clean Cu(111) single-crystal surface, ordered monolayer of the alkyne C6H10 (R-C≡CH → RCC* + ½ H2, R = butyl) by BEEF-vdW on rev-vdW-DF2 geometries (remark: this kind of calculation missed its lab check) => most favourable monolayer density in terms of energy per molecule (of 3.64, 4.55 and 5.21) 3.64 molecules/nm²
bare (-111) surface of the monoclinic polymorph of HfO2, ordered monolayer of the thiol C8H18S (R-SH → RS* + H*, R = octyl, H* on a surface anion) by r2SCAN+rVV10 on rev-vdW-DF2 geometries (remark: this kind of calculation missed its lab check; at one density or more, protons moved, so the layer isn't quite the equation's product) => surface density that minimises the energy per molecule, of the two values 2.29 and 4.58 2.29 molecules/nm²